Computed values

Compound	Space group	Case	Method	Remark	Result
Cu$_2$GaVS$_4$ (copper gallium vanadium sulfide)	I-4, #82	-	GGA-PBEsol	doubtful: the gap is so narrow that the bands may be inverted	reciprocal of the direction-averaged inverse hole effective mass 1.116 mₑ
Zn$_2$Cd$_3$Se$_3$Te$_2$	Cm, #8	-	GGA-PBEsol	-	reciprocal of the direction-averaged inverse hole effective mass 0.160 mₑ
Ga$_2$SeTe$_2$	Imm2, #44	uniaxial strain ε = +2.25% along [100]	GGA-PBEsol	doubtful	reciprocal of the direction-averaged inverse hole effective mass 0.279 mₑ
hexagonal tungsten trioxide	P6/mmm, #191	+3.38% [1-100]/[0001] shear strain	GGA-PBEsol	doubtful	reciprocal of the direction-averaged inverse hole effective mass 1.861 mₑ
SnSi$_5$C$_6$	R3, #146	uniaxial strain ε = -2% along [0001]	r²SCAN	-	reciprocal of the direction-averaged inverse hole effective mass 0.754 mₑ; E$_{strain}$ 7.212 meV atom⁻¹; stress along the uniaxial loading direction (positive for tension) -10.33 GPa
K$_2$PbTa$_2$O$_7$ (potassium lead tantalum oxide)	I4/mmm, #139	-	HLE17	-	reciprocal of the direction-averaged inverse hole effective mass 1.317 mₑ
CIN	Pmmn	-	PBEsol+D3(BJ)	-	reciprocal of the direction-averaged inverse hole effective mass 1.186 mₑ
CaK2Se2	P-3m1	-0.8% biaxial strain in the (10-10) plane	GGA-PBEsol	doubtful	reciprocal of the direction-averaged inverse hole effective mass 2.312 mₑ